{"compound": "amorphous InGaZnO4 with 6.9×10¹⁴ OH/cm²", "system": "HfCl4 adsorbed on a full inhibitor layer of butanethiol (bound by BuSH + OH* → C4H9S* + H2O; 5.2 per nm²), 1.16 nm² cell", "method": "r2SCAN+rVV10", "remark": "one patch of a glass that a learned potential made; the slab has a lower form", "shortest distance from the molecule's Hf to an inhibitor's S [angstrom]": 2.59, "elevation of the precursor's Hf above the highest non-hydrogen atom of the undisturbed layer [angstrom]": -2.2, "Bader charge of the adsorbate [e]": -0.16}